According to PBEsol+U, vanadium substituting for Mo in a sheet of ordered W$_{0.5}$Mo$_{0.5}$S$_2$ (25% V-doped, at an in-plane biaxial strain of +2%) (remark: doubtful: the moment doesn't fit the electron count, so bands are partly filled on this k-mesh) has a total spin moment per cell of 0.859 μ_B and a largest local magnetic moment (spin contribution) of 0.886 μ_B. At the PBEsol level, the point defect S$_{\mathrm{I}}$ in potassium iodide (#71) (biaxial ε$_∥$ = -2.25% on (110), doping level 1/16) shows a total spin moment per cell of 1 μ_B. According to PBEsol, the point defect In$_{\mathrm{Ge}}$ in GeSi$_2$O$_6$ (#5) (1/4 substitution) has a total spin moment per cell of 1 μ_B and a largest local magnetic moment (spin contribution) of 0.122 μ_B. According to PBEsol, the point defect P$_{\mathrm{Se}}$ in B3 beryllium selenide (1/27 substitution) (remark: doubtful: the moment doesn't fit the electron count, so bands are partly filled on this k-mesh) has a total spin moment per cell of 0.722 μ_B and a largest local magnetic moment (spin contribution) of 0.090 μ_B. At the r²SCAN level, a neutral Si vacancy (4-fold site) in GeSi2N4 (Imma) (56-atom cell) shows a total spin moment per cell of 3.929 μ_B and a largest local magnetic moment (spin contribution) of 0.505 μ_B. At the PBEsol+D3 level, the point defect P$_{\mathrm{Cl}}^{0}$ in Ba$_2$PCl (#166) (28 atoms per supercell) shows a total spin moment per cell of 2 μ_B and a largest local magnetic moment (spin contribution) of 0.596 μ_B. According to PBEsol+D3(BJ), the point defect Ga$_{\mathrm{Hg}}$ (next to 4 S) in Cd$_4$Hg$_2$S$_3$Se$_3$ (#156) (25% Ga substitution) (remark: doubtful) has a total spin moment per cell of 0.200 μ_B and a largest local magnetic moment (spin contribution) of 0.051 μ_B. According to PBE, the point defect V$_{\mathrm{Sb}}^{0}$ in Al$_3$SbP$_2$ (#9) (36 atoms per supercell) (remark: doubtful) has a total spin moment per cell of 0.332 μ_B and a largest local magnetic moment (spin contribution) of 0.034 μ_B.